Simulation summary

Formula; Case; Theory; Remark; ¹⁷O NMR quadrupolar coupling parameter C_Q [MHz]
amorphous InGaZnO4 of low density (5.24 g/cm³); O atom (bonded to 1 In, 1 Ga and 1 Zn at 1.83 to 2.19 Å), defect-free, quenched sample 7; r2SCAN with semicore states; "such values missed their lab check; a learned potential made the glass"; 5.33
amorphous indium gallium zinc oxide with an atomic ratio of In:Ga:Zn = 4:2:3; O atom (bonded to 3 In and 1 Ga at 1.86 to 2.28 Å), defect-free, melt-quenched sample 4; HSE06 on r2SCAN geometries; "such values missed their lab check; a learned potential made the glass"; 2.73
amorphous-phase Ga2O3; "O atom (bonded to 3 Ga; 2.76 Å from the defect) at an O vacancy holding one H (charge +1; as H on metal; the missing O was bonded to 3 Ga; nearest metals Ga at 1.7 Å, Ga at 1.9 Å, Ga at 2.1 Å, Ga at 3.3 Å and Ga at 3.4 Å)"; HSE06 on r2SCAN geometries; "such values missed their lab check; a learned potential made the glass"; 6.05